First-principles data

[r2SCAN] bismuth(III) oxide (Pbcn, orthorhombic): Bi–O nearest-neighbor distance = 2.09 angstrom
[r2SCAN+U] CsMo₂O₃(PO₄)₂ (P2₁/c, monoclinic): P–O nearest-neighbor distance = 1.50 angstrom, Mo–O nearest-neighbor distance = 1.68 angstrom, Cs–O nearest-neighbor distance = 3.05 angstrom
[r2SCAN] NaLi₃Np₂S₆ (C2/m, monoclinic): Np–S nearest-neighbor distance = 2.54 angstrom, Li–S nearest-neighbor distance = 2.59 angstrom, Na–S nearest-neighbor distance = 2.81 angstrom
[r2SCAN+rVV10] C13H10FNO (P-1): H–N nearest-neighbor distance = 1.02 angstrom, C–H nearest-neighbor distance = 1.08 angstrom, C–O nearest-neighbor distance = 1.23 angstrom, C–F nearest-neighbor distance = 1.36 angstrom, distance between nearest carbon atoms = 1.38 angstrom
[r2SCAN+U] AcFe2PaO8 (I-4m2): Fe–O nearest-neighbor distance = 1.70 angstrom, Pa–O nearest-neighbor distance = 2.20 angstrom, Ac–O nearest-neighbor distance = 2.47 angstrom
[r2SCAN] Y6C2NS3 (C2/m): Y–C nearest-neighbor distance = 2.46 angstrom, Y–N nearest-neighbor distance = 2.51 angstrom, Y–S nearest-neighbor distance = 2.79 angstrom
[r2SCAN] lithium barium orthosilicate (P6₃cm, hexagonal): Si–O nearest-neighbor distance = 1.63 angstrom, Li–O nearest-neighbor distance = 1.87 angstrom, Ba–O nearest-neighbor distance = 2.63 angstrom
[r2SCAN] Zr₂Co₃Ru (P6₃/mmc, hexagonal): distance between nearest cobalt atoms = 2.37 angstrom, Co–Ru nearest-neighbor distance = 2.58 angstrom, Zr–Ru nearest-neighbor distance = 2.87 angstrom
[r2SCAN] Ba₃LaPt₂O₉ (C2/c, monoclinic): Pt–O nearest-neighbor distance = 1.96 angstrom, La–O nearest-neighbor distance = 2.31 angstrom, Ba–O nearest-neighbor distance = 2.71 angstrom
[r2SCAN] SmCu₂O₄ (C2/c, monoclinic): Cu–O nearest-neighbor distance = 1.84 angstrom, Sm–O nearest-neighbor distance = 2.41 angstrom
[r2SCAN+rVV10] Na₂MgPuCl₈ (P2/m, monoclinic): Mg–Cl nearest-neighbor distance = 2.38 angstrom, Pu–Cl nearest-neighbor distance = 2.58 angstrom, Na–Cl nearest-neighbor distance = 2.66 angstrom
[r2SCAN] Pd₁₅PtBi₄ (P4/mmm, tetragonal): Pd–Bi nearest-neighbor distance = 2.78 angstrom, distance between nearest palladium atoms = 2.79 angstrom, Pd–Pt nearest-neighbor distance = 2.79 angstrom
[r2SCAN] La8CuGa2 (C2/m): La–Cu nearest-neighbor distance = 3.02 angstrom, La–Ga nearest-neighbor distance = 3.17 angstrom
[r2SCAN+rVV10] La₆PtP₂S₃ (C2/m, monoclinic): La–P nearest-neighbor distance = 2.95 angstrom, La–S nearest-neighbor distance = 2.95 angstrom, La–Pt nearest-neighbor distance = 2.97 angstrom
[r2SCAN] MoFeGa (P-62m, hexagonal): Fe–Ga nearest-neighbor distance = 2.49 angstrom, Mo–Fe nearest-neighbor distance = 2.55 angstrom
[r2SCAN+U+rVV10] Mn₃F₈·12H₂O (P-1, triclinic): O–H nearest-neighbor distance = 0.97 angstrom, H–F nearest-neighbor distance = 1.63 angstrom, Mn–F nearest-neighbor distance = 1.85 angstrom, Mn–O nearest-neighbor distance = 2.12 angstrom
[r2SCAN] Nb₁₁Ru (Immm, orthorhombic): Nb–Ru nearest-neighbor distance = 2.77 angstrom, distance between nearest niobium atoms = 2.79 angstrom
[r2SCAN] Hf₂Pt₃Zn (P4mm, tetragonal): Hf–Pt nearest-neighbor distance = 2.70 angstrom, Pt–Zn nearest-neighbor distance = 2.73 angstrom
[r2SCAN] Tutton salt Tl₂Zn(SeO₄)₂·6H₂O: H–O nearest-neighbor distance = 0.98 angstrom, Se–O nearest-neighbor distance = 1.64 angstrom, Zn–O nearest-neighbor distance = 2.04 angstrom, Tl–O nearest-neighbor distance = 2.80 angstrom
[r2SCAN] ZrFePd₆ (P4/mmm, tetragonal): Fe–Pd nearest-neighbor distance = 2.74 angstrom, distance between nearest palladium atoms = 2.74 angstrom, Zr–Pd nearest-neighbor distance = 2.79 angstrom
[r2SCAN+rVV10] K₂CaI₂Br₂ (Immm, orthorhombic): Ca–Br nearest-neighbor distance = 2.92 angstrom, Ca–I nearest-neighbor distance = 3.04 angstrom, K–I nearest-neighbor distance = 3.40 angstrom
[r2SCAN+rVV10] CsK₂Sn₂Br₇ (Imm2, orthorhombic): Sn–Br nearest-neighbor distance = 2.67 angstrom, K–Br nearest-neighbor distance = 3.05 angstrom, Cs–Br nearest-neighbor distance = 3.88 angstrom
[r2SCAN] TiV₈W₃ (P3m1, trigonal): distance between nearest vanadium atoms = 2.44 angstrom, V–W nearest-neighbor distance = 2.84 angstrom, Ti–V nearest-neighbor distance = 2.88 angstrom
[r2SCAN] BePuF₅ (C2/c, monoclinic): Be–F nearest-neighbor distance = 1.55 angstrom, Pu–F nearest-neighbor distance = 2.28 angstrom
[r2SCAN] K₃Hg₃(SO₃)₂Br₅ (Pnma, orthorhombic): S–O nearest-neighbor distance = 1.46 angstrom, Hg–S nearest-neighbor distance = 2.42 angstrom, Hg–Br nearest-neighbor distance = 2.48 angstrom, K–O nearest-neighbor distance = 2.60 angstrom
[r2SCAN] Ca₅In₂P₆ (Pbam, orthorhombic): distance between nearest phosphorus atoms = 2.26 angstrom, In–P nearest-neighbor distance = 2.53 angstrom, Ca–P nearest-neighbor distance = 2.89 angstrom
[r2SCAN] Ni₃Zn₂P (R-3m, rhombohedral): Ni–P nearest-neighbor distance = 2.21 angstrom, distance between nearest zinc atoms = 2.50 angstrom
[r2SCAN] Zr₄ON (C2/c, monoclinic): Zr–N nearest-neighbor distance = 2.24 angstrom, Zr–O nearest-neighbor distance = 2.27 angstrom
[r2SCAN] MnFe2Se4 (C2/m): Fe–Se nearest-neighbor distance = 2.39 angstrom, Mn–Se nearest-neighbor distance = 2.59 angstrom
[r2SCAN] YSc₂MgAu₄ (R-3m, rhombohedral): Mg–Au nearest-neighbor distance = 2.75 angstrom, Sc–Au nearest-neighbor distance = 2.86 angstrom, Y–Au nearest-neighbor distance = 3.04 angstrom
[r2SCAN] Y₃Mg₃ZnGa₂ (P-62m, hexagonal): Mg–Ga nearest-neighbor distance = 2.82 angstrom, Mg–Zn nearest-neighbor distance = 2.82 angstrom, Y–Ga nearest-neighbor distance = 3.09 angstrom
[r2SCAN] Zr₃V₂Ga₆ (Pmmn, orthorhombic): V–Ga nearest-neighbor distance = 2.58 angstrom, distance between nearest gallium atoms = 2.61 angstrom, Zr–Ga nearest-neighbor distance = 2.78 angstrom